Q: What does r2SCAN ΔSCF give for an O atom (neighbours Ga at 1.85 Å (which has 4 O), Ga at 1.86 Å (4 O), In at 2.21 Å (5 O); 2.96 Å from the defect) at an O vacancy holding one H (charge +1; as H on metal; the missing O was bonded to 2 In and 1 Ga; nearest metals Ga at 2.0 Å, In at 2.1 Å, In at 2.7 Å, Ga at 3.0 Å and Zn at 3.3 Å) in a-InGaZnO<sub>4</sub> at a low density of 5.53 g/cm³ (remark: not checked against measurements; a learned potential made the glass; without the cell's charged background, about 0.2 eV higher per unit of positive charge)?
A: The core-level O 1s binding-energy shift (relative to its element's mean in the defect-free film) is 0.24 eV.

Q: What does PBEsol ΔSCF on HSE06 geometries give for an O atom (bonded to 1 H at 0.98 Å and 2 Al at 1.77 to 1.92 Å; bonded to the added H; 2.6 Å into the amorphous Al2O3 from the interface) at interstitial H (charge +1; 1.6 Å into the amorphous Al2O3 from the interface) in a stack of non-crystalline ZrO<sub>2</sub> layer over a non-crystalline Al<sub>2</sub>O<sub>3</sub> underlayer (remark: atoms' shifts narrowly missed their lab check; one small model of the interface)?
A: The core-level O 1s binding-energy shift (relative to the same atom without the defect) is 2.19 eV, the initial-state part of the O 1s shift (relative to the same atom without the defect) is 1.82 eV and the final-state (screening) part of the O 1s shift (relative to the same atom without the defect) is 0.37 eV.

Task: estimate the r2SCAN ΔSCF on r2SCAN+rVV10 geometries result for an O atom (in C6H18N3O3Sn; bonded to 2 O) of the adsorbed product of the step O-Sn(NMe2)3* + O3 → O-Sn(NMe2)2(NMeCH2-OOOH)* (earlier: Sn(NMe2)4 binds at O-H and loses NMe2 as HNMe2) on (101) surface of α-cristobalite SiO<sub>2</sub> with a single-silanol density of 4.9 nm⁻² (adsorption density 0.61 nm⁻²) (remark: not checked against measurements; the product may have lower forms; less sure, as electrons probably drifted into a level that the hole pulls down).
Answer: core-level O 1s binding-energy shift (relative to O bonded to 2 O in gaseous O3) -6.41 eV and final-state (screening) part of the O 1s shift (relative to O bonded to 2 O in gaseous O3) -2.23 eV

Task: estimate the PBEsol ΔSCF on HSE06 geometries result for an O atom (bonded to 2 Si at 1.61 to 1.62 Å with an angle of 120°; 3.3 Å from the defect's centre; 0.5 Å into the amorphous SiO2 from the interface) at a Si dangling bond (backed by three Si, a centre of the Pb family) (charge -1; 1.8 Å into the Si from the interface) in a stack of SiO<sub>2</sub>-covered Si(110) (model #2) (remark: atoms' shifts narrowly missed their lab check; one small model of the interface).
Answer: core-level O 1s binding-energy shift (relative to the mean line inside the amorphous SiO2 without the defect) -1.56 eV, initial-state part of the O 1s shift (relative to the mean line inside the amorphous SiO2 without the defect) -0.64 eV and final-state (screening) part of the O 1s shift (relative to the mean line inside the amorphous SiO2 without the defect) -0.92 eV